When a neutral Ti vacancy in TiSb2 in I4/mcm (24-atom cell) is calculated with GGA-PBEsol, the mean density of states in a window of roughly ±0.4 eV centred on E_F is 0.499 states/eV per atom.

When Hf4TiN5 in C2/m is calculated with GGA-PBEsol, the mean density of states in a window of roughly ±0.4 eV centred on E_F is 0.346 states/eV per atom.